Simulation summary

[AMSET without the carriers' screening of phonons (r²SCAN's bands fitted to HSE06's, with spin-orbit coupling)] tetragonal GeS2 (space group I-42d): n-type carrier mobility at room temperature computed with AMSET = 24 cm²/(V s), maximum n-type power factor at room temperature (AMSET) = 6.0 μW/(cm K²), AMSET thermopower at n = 10¹⁹ cm⁻³ and T = 300 K = -361 μV K⁻¹, peak dimensionless figure of merit for electron carriers at room temperature with an assumed phonon thermal conductivity κph = 0.16, second-best-axis μn at room temperature computed with AMSET = 18 cm²/(V s), Fröhlich scattering rate for electrons in the pristine material at room temperature = 70.2 per ps
[AMSET without the carriers' screening of phonons (r²SCAN's bands fitted to HSE06's, with spin-orbit coupling)] orthorhombic VCdCuO4 (space group Cmcm): n-type carrier mobility at room temperature computed with AMSET = 1 cm²/(V s), maximum n-type power factor at room temperature (AMSET) = 2.2 μW/(cm K²), AMSET thermopower at n = 10¹⁹ cm⁻³ and T = 300 K = -555 μV K⁻¹, peak dimensionless figure of merit for electron carriers at room temperature with an assumed phonon thermal conductivity κph = 0.07, second-best-axis μn at room temperature computed with AMSET = 0.0 cm²/(V s), Fröhlich scattering rate for electrons in the pristine material at room temperature = 375.1 per ps
[AMSET (r²SCAN's bands fitted to HSE06's, without spin-orbit coupling)] ZrCuSiAs-type ZnLaAsO, temperature: 300, bands: hse06, carriers: electrons, doping: 19: n-type carrier mobility at room temperature computed with AMSET = 127 cm²/(V s), second-best-axis μn at room temperature computed with AMSET = 174 cm²/(V s), POP share of the total electron scattering rate at room temperature (pure crystal) = 97 %, Fröhlich scattering rate for electrons in the pristine material at room temperature = 53.9 per ps, μn from AMSET at room temperature and 10¹⁹ electrons/cm³ = 168 cm²/(V s), σ (AMSET, ne = 10¹⁹ cm⁻³, T = 300 K) = 270 S/cm
[AMSET without the carriers' screening of phonons (r²SCAN's bands fitted to HSE06's, with spin-orbit coupling)] monoclinic ScBi2S4Cl (space group C2/m): n-type carrier mobility at room temperature computed with AMSET = 52 cm²/(V s), maximum n-type power factor at room temperature (AMSET) = 1.8 μW/(cm K²), AMSET thermopower at n = 10¹⁹ cm⁻³ and T = 300 K = -165 μV K⁻¹, peak dimensionless figure of merit for electron carriers at room temperature with an assumed phonon thermal conductivity κph = 0.05, second-best-axis μn at room temperature computed with AMSET = 48 cm²/(V s), Fröhlich scattering rate for electrons in the pristine material at room temperature = 87.8 per ps
[AMSET without the carriers' screening of phonons (r²SCAN's bands fitted to HSE06's, with spin-orbit coupling)] defect chalcopyrite Ga2HgTe4: n-type carrier mobility at room temperature computed with AMSET = 311 cm²/(V s), maximum n-type power factor at room temperature (AMSET) = 13.3 μW/(cm K²), AMSET thermopower at n = 10¹⁹ cm⁻³ and T = 300 K = -190 μV K⁻¹, peak dimensionless figure of merit for electron carriers at room temperature with an assumed phonon thermal conductivity κph = 0.29, second-best-axis μn at room temperature computed with AMSET = 342 cm²/(V s), Fröhlich scattering rate for electrons in the pristine material at room temperature = 28.8 per ps